Simulation summary

| formula | space group | system | theory | remark | result |
|---|---|---|---|---|---|
| low-density non-crystalline InGaZnO4 (mass density 5.53 g/cm³) | - | Zn atom (neighbours O at 1.92, 2.08, 2.11, 2.12 and 2.17 Å; nearest metal Ga at 2.90 Å; 2.27 Å from the defect) at interstitial H (charge +1; as a hydroxyl; nearest metals Zn at 2.3 Å, Zn at 2.4 Å, In at 2.5 Å, Ga at 2.7 Å and Ga at 3.4 Å) | r²SCAN ΔSCF | not checked against measurements; a learned potential made the glass; without the cell's charged background, about 0.2 eV higher per unit of positive charge | Zn 2p binding energy relative to the average for zinc in the defect-free film 0.19 eV |
| hydroxylated monoclinic HfO2(-111), with 2.3 terminal OH and 2.3 bridging OH per nm², after adsorbing 1.5 HF per nm² | - | 1.31 nm² cell | r²SCAN+rVV10 | - | pre-modification mean Bader charge of surface Hf that becomes bonded to 1 added F 2.72 e; Q_Bader (mean, after modification) of surface Hf bonded to 1 added F 2.78 e; dbb(Hf–O), mean over intact back bonds, before modification, surface Hf bonded to 1 added F 2.113 Å; mean Hf–O back-bond length after modification, intact back bonds of surface Hf bonded to 1 added F 2.170 Å |
| polar orthorhombic (Pca21) ZrO2 with Sr on 3.12% of the cation sites and compensating vacancies on 1.56% of the O sites | - | coherently strained (001) film, +3% biaxial, disorder represented by one Zr31SrO63 quasirandom cell, single ferroelectric domain, 1-axis long, 3-axis parallel to the fluorite-referenced polarization | LDA | not checked against measurements | elastic stiffness coefficient c11 (Voigt notation) 229 GPa; elastic stiffness coefficient c22 (Voigt notation) 329 GPa; elastic stiffness coefficient c33 (Voigt notation) 311 GPa; elastic stiffness coefficient c23 (Voigt notation) 100 GPa; elastic stiffness coefficient c13 (Voigt notation) 74 GPa; elastic stiffness coefficient c12 (Voigt notation) 59 GPa |
| aqueous cleavage of the Si-N bond of Si(SiH3)(NH2)2-NHSiH3 (a cluster model of silicon-rich nitride) by HF2⁻ | - | 3 extra explicit H2O, [etchant] = 1 M, associative pathway | ωB97M-V/SMD//B3LYP-D4 | this method missed its lab check; probably overstates the barrier, as another protonated group would leave first; ωB97M-V's Si-N barriers are far below those from measured etch rates | gas-phase electronic energy component of the Gibbs free energy of activation at 25 °C 32.7 kJ mol⁻¹; implicit solvation contribution to the free energy barrier at 25 °C 33.8 kJ mol⁻¹; zero-point component ΔE_ZPE of the Gibbs activation energy at 25 °C -4.8 kJ mol⁻¹; thermal contribution to the activation enthalpy (excluding zero-point energy) at 25 °C -4.5 kJ mol⁻¹; ΔG‡ − ΔH‡ at 25 °C (entropic term, −TΔS‡) 10.6 kJ mol⁻¹ |
| ring-closed C(CH2CH3)CH2CH2CHCH adsorbed on the silicon-terminated (111) face of NiSi2 | - | - | r²SCAN+rVV10//rev-vdW-DF2 | the same calculation in rev-vdW-DF2 missed its lab check | reaction energy of formation from gaseous CH4 and gaseous H2 5.80 eV |
| the reaction OH* → H* + O* on Ru(0001) precovered with 5.9 I per nm² | - | 1.02 nm² cell | harmonic transition-state theory on RPBE//rev-vdW-DF2 | - | log₁₀ of the forward rate constant kf (s⁻¹) at 200 °C -0.8; log₁₀ of the forward rate constant kf (s⁻¹) at 300 °C 1.5; log₁₀ of the forward rate constant kf (s⁻¹) at 400 °C 3.1; log10(k_rev/s⁻¹) at 300 °C, per site at unit coverages 1.7 |
| Mo (molybdenum) | Im-3m, #229 | substitutional Mn | RPBE | it's magnetic in only some functionals | μ_Mn of the defect atom (local, > 0 if aligned with the cell moment) 2.81 μ_B |
| O vacancy with added F near the amorphous HfO2/amorphous InGaZn4O7 interface | - | 5.4 angstroms inside the HfO2 (amorphous) from interface 1 | HISS | one site in one model; not checked against measurements | binding energy Eb referenced to an isolated F atom, positive for a bound state, with the defect charge unchanged at +1 7.33 eV |
| a-In–Ga–Zn–O with cation ratio In:Ga:Zn = 4:2:3 | - | In atom (bonded to 4 O at 2.03 to 2.15 Å), sample 6, generated by quenching, no defect introduced | r²SCAN with semicore states | such values missed their lab check, which had only other elements; a learned potential made the glass | ¹¹⁵In C_Q -239 MHz |
| NaCl-type scandium monophosphide | - | - | rev-vdW-DF2 | not checked against measurements | heat of formation (from solid Sc and black phosphorus) -1.6 eV per atom |
| anatase TiO2 | - | (101) film at -3% biaxial strain, space group C2/m, the ideal anatase cell's axes | LDA | the same calculation in PBEsol on the r2SCAN+rVV10 structure missed its lab check | ε∞ along a 6.51; b-axis optical permittivity 7.09; cc component of the high-frequency dielectric tensor ε∞ 6.16 |
| the reaction SiCl2CH2CHCH2* → SiClCH2CHCH2* + Cl* on Si-terminated CoSi2(111) | - | - | harmonic transition-state theory on r²SCAN+rVV10//rev-vdW-DF2 | the same calculation in rev-vdW-DF2 missed its lab check on barriers | log₁₀ of the forward rate constant kf (s⁻¹) at 200 °C 7.8; log₁₀ of the forward rate constant kf (s⁻¹) at 300 °C 8.7; log₁₀ of the forward rate constant kf (s⁻¹) at 400 °C 9.3; log10(k_rev/s⁻¹) at 300 °C, per site at unit coverages 9.7 |
| NH3-for-S substitution in a suspended 2H-MoS2 monolayer | - | - | HSE06 | the same atoms are lower as another defect; such sites, shapes and spins missed their lab check | total spin moment, charge state +2 0.0 μ_B; total spin moment, charge state +1 1 μ_B; total spin moment, charge state -1 1 μ_B |
| gas-phase reaction Zn(NCO)2 → Zn(NCO) + NCO | - | - | PBE0-D3(BJ) | not checked against measurements | ΔH_diss(298 K) of the bond 419.0 kJ mol⁻¹; ΔS_rxn at 298 K and 1 bar 162 J/(mol K) |
| gaseous SiI(NMe2)2 | - | name: bis(dimethylamido)iodosilicon | binary-encounter-Bethe (BEB) theory on Hartree-Fock orbitals with an ωB97M-V threshold | not checked against measurements | peak electron-impact total ionization cross section (TICS) 23.3 Å²; electron energy at the ionization cross section maximum 69 eV |
| clean RuAl(110) surface | - | surface Al atom (bonded to 6 Ru and 3 Al, and to N of the adsorbate; level with the adsorbate-free surface's top heavy atom) beside adsorbed atomic N, 1.00 nm⁻² coverage | PBEsol ΔSCF on r²SCAN+rVV10 geometries | its lab check passed, but had no case like this | Al 2p3/2 relative binding energy (substrate line set to zero) 0.58 eV |
| cleavage by aqueous HF of the Si–N bond of Si(NH2)2-NH in cyclic Si(NH2)2NH(SiH2NH)3, a cluster model for silicon nitride | - | 3 extra explicit H2O, [etchant] = 1 M, associative pathway | PBE0-D3(BJ)/SMD//B3LYP-D4 | this method missed its lab check; in ωB97M-V/SMD it lies below a neighboring minimum, so is no barrier from that side | free energy of the second transition state (2 hydrogen transfers) with respect to the isolated reactants at 25 °C 5.9 kJ mol⁻¹; TS4 Gibbs energy ΔG referenced to the separate reactants at 25 °C (Si–N bond rupture) 3.7 kJ mol⁻¹ |
| octafluorocyclobutane adsorbed on Si(100)-(2×1), with one OH and one H on each dimer, and every OH on the same side of the row | - | not dissociated, surface concentration 0.85E14 cm-2 | HSE06-D3//r²SCAN+rVV10 | not checked against measurements | E_ads (negative for stable adsorption) -0.26 eV |
| reaction IrCp(CO)2* + H* → Ir(CO)2* + CpH* on Ir(211) | - | - | harmonic transition-state theory on rev-vdW-DF2 | this method missed its lab check on barriers; the saddle is only one stage's, and another may be higher; DFT didn't follow the whole path | log10(k_rev/s⁻¹) at 300 °C, per site at unit coverages 0.3 |
| gas-phase ion-pair formation e⁻ + InH2(OiPr) → InH2⁻ + OiPr⁺ (rearranged) + e⁻ | - | - | B2GP-PLYP-D3(BJ)//ωB97X-D3(BJ) | not checked against measurements | minimum energy thermochemically required for the reaction at 0 K 7.75 eV |
| methylated amorphous SiO2 (a model of SiOCH), with 2.8 Si-CH3 and 1.4 OH per nm² | - | reaction O-H* + SiMe3(NEt2) → O-SiMe3* + HNEt2 (SiMe3(NEt2) = (diethylamino)trimethylsilane), 1.45 nm² cell, gas at 10 Pa | transition-state theory on optB88-vdW//r²SCAN+rVV10 | r2SCAN+rVV10 missed its lab check on sticking probabilities; one patch of a glass that a learned potential made; the slab may have a lower form | Arrhenius activation energy for reaction from the adsorbed state (250 °C) 0.48 eV; log10[k(250 °C)/s⁻¹] for the adsorbed precursor state reacting 7.0; log kb (base 10, backward reaction, s⁻¹) at 250 °C 0.2; base-10 logarithm of the reactive sticking coefficient, 250 °C -2.7 |
| LuOs2 | P63/mmc | r2SCAN structure | HSE06 + Boltzmann transport with a constant mean free path | the same calculation in r2SCAN missed its lab check; a component's sign depends on the scattering that is assumed; so anisotropic that a polycrystal's value can lie far from the mean | ordinary low-field Hall coefficient RH for B ∥ a at 295 K (negative for electrons) 1.09 ×10⁻¹⁰ m³/C; initial slope dρ_H/dB of the ordinary Hall resistivity at 295 K for B ∥ c (negative if electron-like) -1.30 ×10⁻¹⁰ m³/C; orientationally averaged weak-field ordinary Hall coefficient at 295 K 0.293 ×10⁻¹⁰ m³/C |
| atomic O on the Ni/Si-terminated NiSi(111) surface | - | axes b < a < c, the most weakly bound atom of an adsorbed layer of 5.2 O atoms/nm² (4 per cell), with the others left on the surface, most stable site | rev-vdW-DF2 | the layer reconstructs the surface, and other reconstructions may be lower | height of the oxygen atom over the uppermost atoms of the pristine surface 0.67 Å; shortest O–Si distance 1.63 Å; shortest O–Ni distance 1.90 Å; shortest distance from this oxygen atom to another oxygen atom of the layer 2.63 Å; Bader net atomic charge Q(O) -1.32 e |
| wurtzite ZnO | P63mc | Cu on Zn's site next to Sn on Zn's site, charge +1, atom: Sn with 4 O at 1.95 to 2.04 Å, part of the defect | HSE06 ΔSCF on r²SCAN geometries | such values missed their lab check, which had only other elements | Sn 3d BE shift referenced to the tin-on-zinc defect with charge +2 -0.75 eV |